According to r2SCAN molecular dynamics, the recoil ejection of AlF from the surface of F-modified Al(111) (4.8 F nm⁻² added to the bare surface) (AlF kicked as a unit along the outward surface normal, shared ligands included, bound by 8 Al-Al and 1 F-Al bonds, Al 4.36 Å below the topmost atom, 0.83 nm² supercell, T = 0 K, one 5.486 eV recoil trajectory) has a vertical displacement of AlF at 12.57 fs of 0.58 Å, a vertical displacement of AlF at 25 fs of 1.08 Å, a vertical displacement of AlF at 38.59 fs of 1.50 Å, a vertical displacement of AlF at 59.81 fs of 2.01 Å, a vertical displacement of AlF at 88.81 fs of 2.54 Å and a vertical displacement of AlF at 118.23 fs of 3.00 Å.